First-principles data

When GeAs (C2/m) is measured, the density is 5.37 g/cm³ (SiAs type, directly measured density). With r²SCAN+D4, we obtain for monoclinic GeAs (C2/m, No. 12) a density of 5.07 g/cm³ and a states at Fermi level of 0.212 per eV per atom.
Calculations on monoclinic As2S (C2/c, No. 15) with DFT-HSE06 yield a computed band gap of 1.56 eV.
Calculations on AlO(OH) (Cmc21) with DFT-HSE06 yield a computed least direct gap of 7.24 eV.
With r²SCAN+D4, we obtain for rhombohedral LuOF (R-3m, No. 166) a density of 8.50 g/cm³ and an energy above competing phases of 124 meV/atom.
Calculations on orthorhombic YAgS2 (P212121, No. 19) with DFT-HSE06 yield a computed band gap of 2.51 eV.
With r²SCAN+rVV10, we obtain for rhombohedral Ca2Zn2P2Te (R3m, No. 160) a density of 4.06 g/cm³, an energy above competing phases of 195 meV/atom and a cohesive energy of 3.44 eV/atom.
With r²SCAN+U, we obtain for rhombohedral VMoF6 (R3, No. 146) a largest atomic moment of 1.76 μB, a magnetisation of 0.00 T and a lead of parallel spins over the best other order of -10 meV per magnetic atom.
With DFT-r2SCAN, we obtain for rhombohedral Ba8Au3 (R-3m, No. 166) a volume of 53.8 Å³/atom.
With r²SCAN+D4, we obtain for Hf2TiS6 (P-31m) a formation energy of -1.70 eV/atom.
With r²SCAN+U, we obtain for orthorhombic CsKMnFe4O9 (Cmcm, No. 63) a formation energy of -1.77 eV/atom.
Calculations on monoclinic Pd2BeSi (P21, No. 4) (no spin) with DFT-r2SCAN yield a bulk modulus of 179 GPa.
Calculations on monoclinic LiGaSi2O6 (Cc, No. 9) with DFT-r2SCAN yield a density of 2.25 g/cm³ and a cohesive energy of 5.69 eV/atom.
Calculations on Ca2CdP2 (Cmc21) with DFT-PBE yield a net magnetic moment of 0.00 μB/atom.
With r²SCAN+U, we obtain for triclinic Li3Cr2O5 (P-1, No. 2) (remark: the magnetic order is undecided) a net magnetic moment of 0.50 μB/atom.
Calculations on rhombohedral Lu2CSe (R-3m, No. 166) with rev-vdW-DF2 yield a density of 9.97 g/cm³ and an energy above competing phases of -81 meV/atom.
Calculations on Sr2CaBN3 (P4/mmm) with DFT-r2SCAN yield a density of 3.85 g/cm³, an energy above competing phases of 18 meV/atom and a cohesive energy of 4.89 eV/atom.